DFT results

crystal  space group  case  theory  result
Cu₂HgGeSeS₃  Pmn2₁  -  r2SCAN  density 5.78 g/cm3; signed distance to the hull of all other phases (positive above) 30 meV/atom; crystal binding energy relative to isolated atoms 3.28 eV atom⁻¹
HfNb2B4  Immm  (001) surface  r2SCAN  surface energy σ 3.47 J/m^2
Ti₃NiZn₂  P3̄m1  (101̄2) surface plane  r²SCAN+rVV10  surface energy σ 2.03 J/m^2
Fe₄Pd₅  I4/mmm  -  r2SCAN  magnetic moment 1.60 μB per atom